Simulation summary

K₃PmY₂Se₆ (C2/m) was studied in r²SCAN+rVV10, where its electron density of states mass equals 1.4 m_e, its effective density of conduction states at 300 K equals 4.1e+19 per cm³, its distance to the next conduction band equals 0.36 eV, its hole mass equals 0.72 m_e, its hole density of states mass equals 1.4 m_e and its effective density of valence states at 300 K equals 4e+19 per cm³. Mg3Zn2Ga9 (Immm) was studied in r²SCAN, where its plasma frequency equals 6.34 eV, its rms Fermi velocity equals 9.40 ×10⁵ m/s, its resistivity times mean free path equals 12.3 ×10⁻¹⁶ Ω m², its lowest plasma frequency equals 5.42 eV, its highest plasma frequency equals 7.08 eV and its resistivity times mean free path along best axis equals 10.1 ×10⁻¹⁶ Ω m². SrCaGa₂Si₂ (P6₃/mmc) was studied in r²SCAN, where its wavelength (dip in reflectance) equals 410 nm and its reflectance (dip in reflectance) equals 39 %. Within r²SCAN+rVV10, Cs₃RhCl₆ (C2/m) is found to have a gap slope with pressure of 22.4 meV/GPa, a theoretical gap slope with log volume of -0.44 eV, a theoretical least direct gap slope with log volume of -0.69 eV and a hydrostatic bulk modulus of 19.9 GPa. LiMnIrH6 (F-43m) was studied in r²SCAN, where its cohesive energy with spin-orbit coupling equals 3.14 eV/atom. La₆Pd₅Ag (Immm) was studied in r²SCAN, where its mean Bader basin volume (La) equals 22.7 Å³, its mean Bader basin volume (Pd) equals 27.7 Å³ and its mean Bader basin volume (Ag) equals 26.9 Å³. La₅ZnTe₄ (I4/m) was studied in r²SCAN+rVV10, where its plasma frequency equals 2.07 eV, its rms Fermi velocity equals 3.39 ×10⁵ m/s, its resistivity times mean free path equals 43.0 ×10⁻¹⁶ Ω m², its lowest plasma frequency equals 1.96 eV, its highest plasma frequency equals 2.13 eV and its resistivity times mean free path along best axis equals 40.4 ×10⁻¹⁶ Ω m². Cu2SnS3 (Cc) was studied in r²SCAN, where its permittivity at 633 nm (ε1) equals 6.2 and its permittivity at 633 nm (ε2) equals 6.1. NaCrVF6 (P-31c) was studied in r²SCAN+U, where its nearest neighbours (Cr–F) equals 1.92 Å, its nearest neighbours (V–F) equals 2.08 Å and its nearest neighbours (Na–F) equals 2.31 Å. SrScF5 (Immm) was studied in HSE, where its theoretical least direct gap equals 9.01 eV and its theoretical band gap with spin-orbit coupling equals 9.00 eV. Within r²SCAN, Zr₄VNi₄P₄ (I4/m) is found to have a resistivity times mean free path along worst axis of 20.9 ×10⁻¹⁶ Ω m². Ga₂SeS₂ (Cc) was studied in r²SCAN shifted to the HSE06 gap, where its onset of direct absorption at 1 per μm equals 2.94 eV, its theoretical onset above band gap equals 0.13 eV, its onset of direct absorption at 10 per μm equals 3.97 eV, its direct absorption at 589 nm equals 0.00 per μm and its efficiency of an ideal solar cell 0.5 μm thick by direct absorption equals 5.1 %. In2TiO5 (Pnma) was studied in r²SCAN, where its electron mass (along a) equals 0.30 m_e, its electron mass (along b) equals 0.32 m_e and its electron mass (along c) equals 0.36 m_e. Within r²SCAN+rVV10, Cs₃Mg₂PuCl₉ (P-3m1) is found to have an electron mass (in the ab plane) of 0.47 m_e and an electron mass (along c) of 0.37 m_e. Pd₈Ge₂As (Immm) was studied in r²SCAN, where its permittivity at 633 nm (ε1) equals -8.0 and its permittivity at 633 nm (ε2) equals 20. Within HSE, FePt (Pmma) is found to have a theoretical band gap of 0.00 eV. Experimentally, FePt (P4/mmm) has a band gap of 0 eV (metallic, no gap).